V2TiReS8 (space group Pmm2) / vdW-DF2 / net magnetic moment μ 0.09 μ_B/atom
W2RhAg (space group I4/mmm) / DFT (PBEsol) / D_calc 15.91 g/cm3 / avg. NN distance rNN 2.693 Å / lattice constant a 3.809 Å / c-axis length 8.325 Å / average nearest-neighbor distance at the 12-coordinate Ag site 2.778 Å